Computed values

Compound  Symmetry  Method  Remark  Net magnetic moment [μB per atom]  measured
Al1 Cd1 Ir1 S4  Imma, orthorhombic  PBE  -  0.00  -
N1 O1 S2 U2  P-4m2, tetragonal  r²SCAN+rVV10  -  0.50  -
Cl4 Cs1 Lu1  P2/c, monoclinic  r²SCAN+rVV10  -  0.00  -
Li6 Mn3 O16 Sn5  P2/m, monoclinic  r²SCAN+U  the magnetic order is undecided  0.17  -
Cr2GeO4F2  P42/mnm  PBE  -  0.00  -
Cs1 Se3 Ta1  P6_3/mmc, hexagonal  r²SCAN+rVV10  -  0.00  -
Ba3 Ca2 O9 Ti2  R-3m, rhombohedral  r2SCAN  -  0.00  -
Nb3 O7  I-4m2, tetragonal  PBEsol  -  0.00  -
F6 Mn1 Ni1  R-3, rhombohedral  r2SCAN  -  0.62  saturation moment per atom = 0.569 μB (LiSbF6 type, 4.2 K, magnetization vs 1/H)
Hf(AsO4)Cl  P21/m  r2SCAN  -  0.00  -
Cl2 Co1 O2 Sr2  I4/mmm, tetragonal  r²SCAN+U  -  0.00  -
(H2O2)(Cl2)2  P21/c  r²SCAN+D4  -  0.00  -